{"formula": "Y2Au3Al4Si2", "sg": "Cmmm, orthorhombic", "xc": "r2SCAN", "bandwidth of hyperbolic dispersion [eV]": 0.00, "average interband ε₂ between 800 and 2500 nm": 37}
{"formula": "La2NF", "sg": "R-3m, rhombohedral", "xc": "r2SCAN", "visible transmittance T_vis at a film thickness of 10 nm [%]": 68, "bandwidth of hyperbolic dispersion [eV]": 0.06, "average interband ε₂ between 800 and 2500 nm": 26}